First-principles data

Crystal & Case & Theory & Remark & Quadrupole interaction constant C_Q of the ⁷¹Ga nucleus [MHz] & Quadrupole asymmetry parameter η \\
\hline
am-InGaZnO$_{4}$ & Ga atom (bonded to 4 O; 3.62 Å from the defect) at interstitial H (charge -1; as H on metal; nearest metals In at 1.9 Å, In at 1.9 Å, Ga at 2.8 Å, Ga at 2.8 Å and Zn at 3.2 Å) & r2SCAN meta-GGA & such values missed their lab check; a learned potential made the glass; usually not the lowest form at this charge; includes a lasting rearrangement of the glass & -14.3 & 0.30 \\